Computed values

Q: What does r²SCAN give for WRu₃ (I4/mmm)?
A: The average volume per atom is 14.1 A^3/atom.

Task: estimate the optPBE-vdW result for a neutral Ni-site vacancy (site 2 of 2) in Ni₂Ag₂Cu₂Al₉ (P3m1) (vs. pure elements, 45 atoms/cell) (remark: doubtful: it includes the strain energy of another functional's geometry).
Answer: E_form 1.83 eV

Task: estimate the WC result for RhAsP (P2₁/c).
Answer: direction-averaged hole mass mh (harmonic mean) 0.240 m_0

Q: What does EAM (force field) give for Fe₂CoAl (F-43m) (remark: without LO-TO splitting)?
A: The ω_max(Γ) is 334 cm⁻¹.

Q: What does PBEsol give for InGa₂AlS₆ (C2/c)?
A: The bulk modulus is 73 GPa.

Q: What does r²SCAN give for Cu6BiO8 (Fm-3m)?
A: The density of states within about 0.4 eV of the Fermi energy is 0.560 states/eV per atom.

Task: estimate the WC result for a neutral Te-site vacancy (site 2 of 2) in a sheet of Mo₅Se₈Te₂ (supercell size: 30 atoms).
Answer: theoretical largest energy gap near the Fermi level 0.723 eV and theoretical HOMO-LUMO gap 0.723 eV

Task: estimate the r²SCAN result for the (100) surface of Zr2TaSi2 (P4/mbm) (6.8 Å film).
Answer: E_vac − EF 3.68 eV

Q: What does r2SCAN+D3(BJ) give for Cu₆Zn (10-11) (R-3) (slab thickness = 8.5 Å)?
A: The density of states within about 0.2 eV of the Fermi energy is 0.328 states/eV per atom.

Task: estimate the r²SCAN result for a neutral Ti-site vacancy (site 1 of 3) in Ti₅Pt₃ (Cmmm) (supercell size: 32 atoms).
Answer: average outward displacement of the defect's nearest neighbors -0.062 Å and maximum host-atom displacement Δr_max 0.175 Å

Q: What does r²SCAN give for Mn3Ge (Pm-3n) (remark: doubtful)?
A: The E_form is -0.04 eV atom⁻¹.

Q: What does MS0 give for a neutral Se-site vacancy (next to 3 Ba and 3 Ca) in BaCa₃Se₄ (P6₃/mmc) (vs. pure elements, 48 atoms/cell) (remark: doubtful: it includes the strain energy of another functional's geometry)?
A: The E_form is 4.72 eV.

Q: What does HSE06 give for Mg₅Zn₄Al₄ (101) (I4/m) (slab thickness = 7.6 Å)?
A: The E_vac − EF is 3.88 eV.

Q: What does PBEsol give for substitutional Zn on the Cu site in TiIr₂Cu (P4/mmm) (1/8 substitution)?
A: The density of states within about 0.4 eV of the Fermi energy is 0.678 states/eV per atom.

Q: What does PBEsol+D3(BJ) give for substitutional Zn on the Cu site in stannite Cu₂HgGeS₄ (I-42m) (1/8 substitution)?
A: The theoretical HOMO-LUMO gap is 0.000 eV.

Task: estimate the vdW-DF-cx result for NaAuSe₂ (010) (P2₁/c) (slab thickness = 12.5 Å) (remark: doubtful: it includes the strain energy of another functional's geometry).
Answer: specific surface energy 0.83 J/m2

Task: estimate the MACE-MPA-0 (machine-learned potential) result for Ge₃Si (110) (P2₁/m) (film thickness: 10.1 Å, termination: H).
Answer: E_surf with the bulk solid and H₂ molecules as reference states 0.320 J/m2

Task: estimate the PBEsol result for CoNiGe (10-10) (P-62m) (slab thickness = 5.7 Å).
Answer: magnetic moment 0.37 μ_B/atom

Task: estimate the PBEsol result for Cr₂Hf₂C₃ (P-1).
Answer: a-axis lattice constant 3.076 Å, lattice parameter b 5.177 Å and lattice parameter c 5.546 Å

Q: What does HSEsol give for a neutral H interstitial in Ti6NbMoC4 (R3m) (24-atom cell)?
A: The density of states within about 0.4 eV of the Fermi energy is 0.486 states/eV per atom.

Task: estimate the PBEsol result for substitutional Pb on the Al site in LaYAgAl (P4mm) (1/8 substitution).
Answer: density of states within about 0.4 eV of the Fermi energy 0.731 states/eV per atom

Q: What does PBEsol+SOC give for Ta2WMn (P4/mmm)?
A: The density of states within about 0.2 eV of the Fermi energy is 0.572 states/eV per atom.

Task: estimate the LDA result for P substituting for Te (site 2 of 2) in In4Te2SeS (R3m) (1 in 8) (remark: doubtful: it includes the strain energy of another functional's geometry).
Answer: energy of substitution 1.01 eV

Task: estimate the LDA result for a neutral Al-on-Zr antisite in Zr3Co2PdAl3 (P31m) (27-atom cell, from the pure elements) (remark: doubtful: it includes the strain energy of another functional's geometry).
Answer: E_form 1.31 eV

Task: estimate the PBEsol result for substitutional vanadium on the W site in CaWO₄ (I4₁/amd) (1/6 substitution).
Answer: energy of substitution 1.67 eV

Q: What does optB88-vdW give for YAuSi (11-20) (P6₃mc) (slab thickness = 6.4 Å)?
A: The E_vac − EF is 4.13 eV.

Q: What does PBEsol give for Nb4ZnAlC2 (P-6m2)?
A: The density of states within about 0.4 eV of the Fermi energy is 0.434 states/eV per atom.

Q: What does SCAN+rVV10 give for K₂PtSb₂ (100) (Cmcm) (slab thickness = 13.8 Å) (remark: doubtful: the cells may differ in a second way, such as a distortion that only some of them made, so their differences needn't come from the stated change)?
A: The theoretical direct band gap is 0.673 eV.

Task: estimate the HSE06+D3 result for a 2D slab of ZrTiI₄ (Cm) (2L).
Answer: theoretical direct band gap 0.503 eV

Task: estimate the r²SCAN result for substitutional Co on the Mn site in SrMnNiAs₂ (I-4m2) (1/5 substitution).
Answer: density of states within about 0.4 eV of the Fermi energy 0.537 states/eV per atom, spin polarization near the Fermi level 18.59 %, net spin magnetic moment per cell 16.86 Bohr magnetons and maximum atom-resolved spin moment 3.752 Bohr magnetons

Q: What does r²SCAN give for a neutral Al-site vacancy (8-fold site) in Ca₂ScPt₄Al₃ (P-4m2) (vs. pure elements, 30 atoms/cell)?
A: The E_form is 2.22 eV.

Q: What does vdW-DF3-opt2 give for a sheet of HfZr2S6 (R-3) (1 layer)?
A: The ionization potential (IP) is 6.58 eV.